Calculated properties

We ran RPBE ΔSCF on r2SCAN+rVV10 geometries on a Mg atom (bonded to 6 C, and to N of the surface) of intact adsorbed MgCp2 on bare TiN(100) (coverage 0.86 per nm²) (remark: not checked against measurements; partly dissociated, with a bond stretched by over 18%) and found that its core-level Mg 2p3/2 binding-energy shift (relative to Mg bonded to 10 C in gaseous MgCp2, after adding the adsorbate-free surface's work function) is -2.45 eV.